First-principles data

ordered Ni₂Ti₀.₅Zr₀.₅Si₂ [Cmmm] by DFT (PBEsol) => mass density 6.181 g/cm^3, average nearest-neighbor distance 2.358 Å, lattice constant a 5.184 Å, b-axis length 9.731 Å, c-axis lattice parameter 5.179 Å, mean distance d_avg of the 16 nearest atoms from the Ti site 2.938 Å
Ba3HfTiO7 [I4mm] by r2SCAN meta-GGA => mass density 6.906 g/cm^3, average nearest-neighbor distance 2.203 Å, lattice constant a 4.096 Å, c-axis lattice parameter 21.50 Å, average first-shell bond length around the Ba site 2.862 Å
SrHgPCl [Pmm2] by DFT (PBE) => mass density 5.000 g/cm^3, average nearest-neighbor distance 2.753 Å, lattice constant a 4.492 Å, b-axis length 6.072 Å, c-axis lattice parameter 4.319 Å, mean distance d_avg of the 6 nearest atoms from the Cl site 3.241 Å
ordered Hf₀.₂₅Ti₀.₇₅N [Pm3̄m] by DFT (PBEsol) => mass density 7.912 g/cm^3, average nearest-neighbor distance 2.149 Å, lattice constant a 4.297 Å, mean distance d_avg of the 6 nearest atoms from the Hf site 2.149 Å